[r²SCAN] Ni5Al4Ge2 (space group P-3m1): energy of formation = -0.49 eV/atom
[r²SCAN] Mn2RhAg (space group P4/mmm): shear modulus = 67 GPa, Young's modulus = 169 GPa
[r²SCAN] ZrTi3Ru4 (space group Im-3m): density = 8.74 g/cm³, energy above competing phases = 43 meV/atom, cohesive energy = 6.38 eV/atom, states at Fermi level = 0.24 per eV per atom
[r²SCAN] YTcSi2 (space group Cmcm): volume = 18.0 Å³/atom
[r²SCAN] HfGaAl2 (space group I4/mmm): shear modulus = 89 GPa, Young's modulus = 213 GPa
[r²SCAN] TlCu4Au3O12(111) surface (space group Im-3) (remark: may be polar): surface energy = 1.37 J/m2
[r²SCAN] Zn47Cr15Sn2N64 (space group Cm): energy of formation = -0.24 eV/atom
[r²SCAN] Li3YB2N4 (space group P-3m1): density = 2.80 g/cm³, energy above competing phases = 66 meV/atom, cohesive energy = 5.22 eV/atom
[r²SCAN] VCr2C2 (space group Cmcm): energy of formation = -0.17 eV/atom
[HSE06] SnS2 (space group P-3): calculated band gap = 2.39 eV; vs measured: SnS2 (berndtite, P-3m1): band gap = 2.1 eV
[r²SCAN] Gd2Ge2O7 (space group P4_12_12): mean surface energy of the equilibrium shape = 1.24 J/m², flatness of the equilibrium shape = 1.18, elongation of the equilibrium shape = 1, sphericity of the equilibrium shape = 0.91, formation energy of a 5 nm particle = -2.644 eV per atom
[HSE06] Be2Si2BAs5 (space group I-42d): calculated band gap = 1.48 eV
[HSE06 with spin-orbit coupling] β-HgS (space group F-43m): excess of the least direct gap over the band gap by HSE06 with spin-orbit coupling = 0.00 eV, narrowing of HSE06's band gap by spin-orbit coupling = 0.05 eV
[r2SCAN+rVV10] RuReSiO8 (space group C222_1): energy of formation = -1.77 eV/atom
[r²SCAN] CaGeO3 perovskite (space group Pnma), (012) surface: surface energy = 1.15 J/m2
[r2SCAN+rVV10] GaGe2As (space group I-42d): calculated band gap = 0.25 eV